With r²SCAN, we obtain for La4Ga6O15 (space group Ima2, no. 46) a magnetic moment of 0.00 μ_B/atom. Calculations on Ti2PoO6 (space group Pnma, no. 62) with r2SCANh yield a magnetic moment of 0.00 μ_B/atom. Calculations on Ti4O5F (space group C2, no. 5) with r²SCAN yield a magnetic moment of 0.00 μ_B/atom. Calculations on Fe4RuSi5 (space group Pmma, no. 51) with GGA-PBEsol yield a magnetic moment of 0.00 μ_B/atom. With r²SCAN, we obtain for Ba2CaO3 (space group P-3m1, no. 164) a magnetic moment of 0.00 μ_B/atom. Calculations on LuAl4C3N (space group P3m1, no. 156) with r²SCAN yield a magnetic moment of 0.00 μ_B/atom. Calculations on NiZn2 (space group Pnma, no. 62) with r²SCAN yield a magnetic moment of 0.00 μ_B/atom. With r²SCAN, we obtain for Sr6Sn2NH (space group Fm-3m, no. 225) a magnetic moment of 0.00 μ_B/atom.